{"formula": "Al3As2CuSe2", "sg": "P-4m2", "xc": "DFT (r2SCAN)", "calculated least direct gap [eV]": 1.40}
{"formula": "AuLaO3", "sg": "C2/m", "xc": "hybrid DFT (HSE06)", "calculated least direct gap [eV]": 3.65, "density [g/cm³]": 8.35, "energy above competing phases [meV/atom]": 30}
{"formula": "Al2GaTe3", "sg": "C2/m", "xc": "hybrid DFT (HSE06)", "calculated least direct gap [eV]": 2.13}
{"formula": "BLiS3Sr", "sg": "Pnma", "xc": "hybrid DFT (HSE06)", "calculated least direct gap [eV]": 3.46, "calculated band gap with spin-orbit coupling [eV]": 3.42}